1. Al2Si2O7 [P21/c]: MS0 mean electron mass 0.43 m_e
2. AgInSeSO8 [Cm]: PBEsol+D3 mean electron mass 0.45 m_e
3. Mg2Ga2S5 [P-3m1]: rVV10 mean electron mass 0.19 m_e
4. AlOCl [Pca21], sheet, 1 layer: LDA mean electron mass 0.52 m_e